Simulation summary

Sc2MgTi [P4/mmm] by DFT (r2SCAN) => magnitude of the Mg quadrupole coupling constant 2.04 MHz, maximum magnesium nuclear quadrupole resonance (NQR) frequency 0.613 MHz, principal EFG component Vzz at the Ti site 1.41 ×10²¹ V/m², ηQ(Ti) 0.00, magnitude of the Ti quadrupole coupling constant 8.43 MHz, maximum titanium nuclear quadrupole resonance (NQR) frequency 1.81 MHz
Y₃In [#194] by DFT (r2SCAN) (remark: metallic, and in good metals electrons carry most of the heat) => K/G 1.68, longitudinal speed of sound 4.09 km/s, S-wave velocity VS 2.35 km/s, Debye velocity 2.61 km/s, θD 253 K, minimal lattice thermal conductivity (k_min) 0.52 W/(m K)
Fe₆O₇F₅ [#6] by r²SCAN+U shifted to the HSE06 gap => long-wavelength limit of the optical refractive index n∞ 2.27, high-frequency dielectric constant 5.15, index of refraction at 589 nm 3.38, Δn(λ → ∞) 0.501, birefringence at 589 nm 2.192, direct optical absorption onset E_onset at 1 μm⁻¹ 2.09 eV
VMo₃Cr₄ [#47] by DFT (r2SCAN) => plasma energy ħω_p 5.80 eV, rms electron group velocity at EF 6.54 ×10⁵ m/s, interconnect figure of merit ρλ 10.2 ×10⁻¹⁶ Ω m², minimum plasma frequency 5.48 eV, highest plasma frequency ωp in any direction 6.02 eV, ρλ product along the best axis 9.46 ×10⁻¹⁶ Ω m²
Co(NO₃)₂·2H₂O [#14] by r²SCAN+U+rVV10 => avg. spin mag. moment per Co (own + induced) 3 μB
LaMgCu2Ge2 [P-3m1] by DFT (r2SCAN) => σ_abs/V for a small spherical nanoparticle in water at λ = 400–700 nm 15 μm²/μm³, σ_abs/V for a small spherical nanoparticle in water at λ = 700–1350 nm 8.0 μm²/μm³
ZrNbPt₄ [#12] by DFT (r2SCAN) => mean Bader effective charge QB of Zr 1.91 e, mean Bader effective charge QB of Nb 1.69 e, mean Bader effective charge QB of Pt -0.90 e
RbBeInF₆ [#11] by DFT (r2SCAN) => average Bader volume of Rb 22.8 Å^3, average Bader volume of Be 1.3 Å^3, average Bader volume of In 10.5 Å^3, average Bader volume of F 13.4 Å^3